[derived from HSE06, and from the study of doping limits (r2SCAN+rVV10, against HSE06's band edges)] kesterite-type Ag2GeS4Zn: energy difference between the n-type and p-type doping limits = 1.29 eV